Calculations on Si on B's site next to a vacancy of N in BN (space group F-43m) (charge 0, spin 1, about C3v symmetry, nucleus: B with 4 N at 1.55 to 1.58 Å, 2.65 Å from the atom with the most spin, mean of 6 alike) with DD-PBE0 on HSE06 geometries yield an isotropic hyperfine parameter a for ¹¹B of 2.40 MHz, a dipolar hyperfine coupling T of ¹¹B (A∥ = a_iso + 2T) of 0.70 MHz, a C_Q(¹¹B) of 0.15 MHz and a Voronoi atomic spin population ρ of 0.004 electrons.